Calculated properties

According to r²SCAN, InS in Pnnm (+1.6% biaxial strain in the (001) plane) has an energy relative to the unstrained cell of 3.148 meV/atom and a mean in-plane stress, positive in tension of 1.244 GPa.
At the GGA-PBEsol level, ferroelectric LiNbO3 in R3c (+2% biaxial strain in the (0001) plane) shows an energy relative to the unstrained cell of 5.455 meV/atom and a mean in-plane stress, positive in tension of 4.012 GPa.
According to r²SCAN, stannite CuZn2InS4 (+2.4% uniaxial strain along [110]) has an energy relative to the unstrained cell of 3.017 meV/atom and a uniaxial stress, positive in tension of 1.977 GPa.
According to r²SCAN, Cu2CdSiS2Te2 in C2 (+1% uniaxial strain along [001]) has an energy relative to the unstrained cell of 0.352 meV/atom and a uniaxial stress, positive in tension of 0.491 GPa.
According to PET-OMat-S (machine-learned potential), ordered RhCd0.5Hg1.5 in Cmmm (+1.5% uniaxial strain along [010]) has an energy relative to the unstrained cell of 0.852 meV/atom and a uniaxial stress, positive in tension of 0.957 GPa.
At the PET-OMat-S (machine-learned potential) level, CdHg2Zn2Se5 in I-4m2 (+2% biaxial strain in the (001) plane) shows an energy relative to the unstrained cell of 3.314 meV/atom and a mean in-plane stress, positive in tension of 0.934 GPa.
At the r2SCAN+D3(BJ) level, Zr3S3SeTe2 in Cm (+1.5% biaxial strain in the (001) plane) shows an energy relative to the unstrained cell of 5.405 meV/atom and a mean in-plane stress, positive in tension of 2.149 GPa.
At the r²SCAN level, hexagonal LiO in P6_3/mmc (+0.8% biaxial strain in the (10-10) plane) shows an energy relative to the unstrained cell of 0.292 meV/atom and a mean in-plane stress, positive in tension of 1.494 GPa.
According to GGA-PBEsol, Cu2HgBrCl2I in P1 (+1.6% biaxial strain in the (001) plane, other dimensions held) has an energy relative to the unstrained cell of 1.875 meV/atom and a mean in-plane stress, positive in tension of 0.675 GPa.
According to rVV10, InGaS3 in Cmc2_1 (-2% uniaxial strain along [100]) has an energy relative to the unstrained cell of 2.617 meV/atom and a uniaxial stress, positive in tension of -1.841 GPa.
According to DFT-LDA, chalcopyrite MgSiN2 in I-42d (+3% biaxial strain in the (001) plane) has an energy relative to the unstrained cell of 8.705 meV/atom and a mean in-plane stress, positive in tension of 4.485 GPa.
At the PET-OMat-S (machine-learned potential) level, InGaPSb in Pmm2 (+3% biaxial strain in the (100) plane, other dimensions held) shows an energy relative to the unstrained cell of 17.45 meV/atom and a mean in-plane stress, positive in tension of 3.089 GPa.
At the GGA-PBEsol level, MgZn5S3Se3 in P3m1 (+2.4% biaxial strain in the (0001) plane) shows an energy relative to the unstrained cell of 9.562 meV/atom and a mean in-plane stress, positive in tension of 2.898 GPa.
According to N12, BaAu2P4 in Fddd (+2% biaxial strain in the (010) plane) has an energy relative to the unstrained cell of 2.441 meV/atom and a mean in-plane stress, positive in tension of 0.922 GPa.
At the r2SCAN+D3(BJ) level, wurtzite ZnO in P6_3mc (-1% uniaxial strain along [1-100]) shows an energy relative to the unstrained cell of 0.420 meV/atom and a uniaxial stress, positive in tension of -1.134 GPa.
According to GGA-PBEsol, K2NiF4-type Ba2SnO4 (+1.6% biaxial strain in the (001) plane, other dimensions held) has an energy relative to the unstrained cell of 6.055 meV/atom and a mean in-plane stress, positive in tension of 3.579 GPa.
According to MEAM (force field), D022 VPt3 in I4/mmm (+3% biaxial strain in the (100) plane, other dimensions held) has an energy relative to the unstrained cell of 45.65 meV/atom and a mean in-plane stress, positive in tension of 15.41 GPa.
According to GGA-PBEsol, chalcostibite CuSbS2 in Pnma (-1.5% uniaxial strain along [100]) has an energy relative to the unstrained cell of 1.415 meV/atom and a uniaxial stress, positive in tension of -1.517 GPa.
At the r²SCAN level, CaO3 in Aea2 (+1% biaxial strain in the (001) plane) shows an energy relative to the unstrained cell of 0.992 meV/atom and a mean in-plane stress, positive in tension of 1.332 GPa.
According to GGA-PBEsol, ordered Ga0.25Al0.75N in P3m1 (-1.2% uniaxial strain along [0001]) has an energy relative to the unstrained cell of 1.602 meV/atom and a uniaxial stress, positive in tension of -3.860 GPa.
At the PET-OMAD-S (machine-learned potential) level, Na2CsNbO4 in I-42m (-3% biaxial strain in the (001) plane, other dimensions held) shows an energy relative to the unstrained cell of 12.10 meV/atom and a mean in-plane stress, positive in tension of -3.962 GPa.
At the PET-OMAD-S (machine-learned potential) level, rhombohedral Al4C3 in R-3m (+1% biaxial strain in the (10-10) plane) shows an energy relative to the unstrained cell of 2.350 meV/atom and a mean in-plane stress, positive in tension of 3.229 GPa.
At the GGA-PBEsol level, InAl3As4 in P-43m (+1.6% uniaxial strain along [001]) shows an energy relative to the unstrained cell of 1.249 meV/atom and a uniaxial stress, positive in tension of 1.069 GPa.
At the optB88-vdW level, Sr5Se4Te in Immm (+2.4% uniaxial strain along [001]) shows an energy relative to the unstrained cell of 3.459 meV/atom and a uniaxial stress, positive in tension of 1.431 GPa.
According to DFT-LDA, Sr4HfPbO8 in P2/m (+4.5% shear strain between [001] and [010]) has an energy relative to the unstrained cell of 6.133 meV/atom and a shear stress of 2.980 GPa.
According to r2SCAN+D3(BJ), B2PAs in I-42d (-4.5% uniaxial strain along [110]) has an energy relative to the unstrained cell of 31.64 meV/atom and a uniaxial stress, positive in tension of -18.73 GPa.
According to HSEsol, Sn5GeSi4C2 in Cm (+2% biaxial strain in the (001) plane, other dimensions held) has an energy relative to the unstrained cell of 11.28 meV/atom and a mean in-plane stress, positive in tension of 4.065 GPa.
At the r²SCAN level, Cs2CoS2F in P-3m1 (+0.75% uniaxial strain along [0001]) shows an energy relative to the unstrained cell of 0.358 meV/atom and a uniaxial stress, positive in tension of 0.695 GPa.
According to CHGNet 0.3.0 (machine-learned potential), Ba6InGaO10 in I-42m (+3% biaxial strain in the (001) plane, other dimensions held) has an energy relative to the unstrained cell of 11.55 meV/atom and a mean in-plane stress, positive in tension of 2.901 GPa.
According to rigid-ion Morse (force field), MgO in Fm-3m (+1.5% uniaxial strain along [111], other dimensions held) has an energy relative to the unstrained cell of 2.036 meV/atom and a uniaxial stress, positive in tension of 4.534 GPa.
At the DFT-LDA level, ordered Sc0.5Al0.5N in P4/mmm (+2.4% biaxial strain in the (001) plane) shows an energy relative to the unstrained cell of 16.22 meV/atom and a mean in-plane stress, positive in tension of 10.50 GPa.
According to HSE, SrCuO2 in Cmcm (-3% biaxial strain in the (010) plane, other dimensions held) has an energy relative to the unstrained cell of 17.75 meV/atom and a mean in-plane stress, positive in tension of -7.192 GPa.